{"compound": "In2Te", "space_group": "P-3m1, #164", "method": "HSE12s", "electronic DOS in a window of about ±0.2 eV centered on the Fermi energy [states/eV per atom]": 0.289, "average vF [10⁵ m/s]": 8.289}
{"compound": "TaHfS3Se", "space_group": "P3m1", "method": "r2SCAN+rVV10+SOC", "electronic DOS in a window of about ±0.2 eV centered on the Fermi energy [states/eV per atom]": 0.399}
{"compound": "Co2GaGe", "space_group": "Fm-3m, #225", "system": "+1.5% (001) biaxial strain", "method": "rev-vdW-DF2", "electronic DOS in a window of about ±0.2 eV centered on the Fermi energy [states/eV per atom]": 0.443, "average vF [10⁵ m/s]": 4.285, "spin polarization near EF [%]": 24.08, "maximum local spin moment [Bohr magnetons]": 0.642, "energy difference ΔE with respect to the unstrained lattice [meV per atom]": 3.635, "avg. in-plane stress (+ = tension) [GPa]": 3.425}
{"compound": "AgAuIn2", "space_group": "P4/mmm, #123", "system": "pressure: 10 GPa", "method": "DFT-PBEsol", "electronic DOS in a window of about ±0.2 eV centered on the Fermi energy [states/eV per atom]": 0.269}
{"compound": "Ca2Pd4SiGeAs2", "space_group": "Amm2", "method": "r2SCAN-L", "electronic DOS in a window of about ±0.2 eV centered on the Fermi energy [states/eV per atom]": 0.457}
{"compound": "Zr3Zn2In", "space_group": "P4/mmm, #123", "method": "DFT (r2SCAN)", "electronic DOS in a window of about ±0.2 eV centered on the Fermi energy [states/eV per atom]": 0.812}
{"compound": "MoCu", "space_group": "P4/mmm, #123", "system": "lattice fixed to that of MoIr", "method": "v2-sregTM", "electronic DOS in a window of about ±0.2 eV centered on the Fermi energy [states/eV per atom]": 0.877, "average vF [10⁵ m/s]": 4.619}
{"compound": "As3AlN3P", "space_group": "P3m1, #156", "method": "DFT (LDA)", "electronic DOS in a window of about ±0.2 eV centered on the Fermi energy [states/eV per atom]": 0.255}